structurally distorted (100)-oriented cubic TaN with a bare surface, surface Ta atom (bonded to 5 N, and to S of the adsorbate; 0.6 Å below the adsorbate-free surface's top heavy atom; one of 2 alike) beside reacted H2S (split into SH (on Ta) and H (on Ta)), adsorption density 0.65 nm⁻²; PBEsol ΔSCF on r2SCAN+rVV10 geometries (remark: its lab check passed, but had no case like this; the thin slab distorts; the surface is metastable, as it has a lower form; the slab is probably too thin, so it may be 0.4 eV off; other products may be lower); Ta 4f7/2 binding energy shift relative to the substrate peak: -0.31 eV